Simulation summary

## HfWO4 (space group P4/mmm), Y substituting for Hf, 1 in 4
r2SCAN results
DOS near E_F (about ±0.4 eV): 0.517 states/eV per atom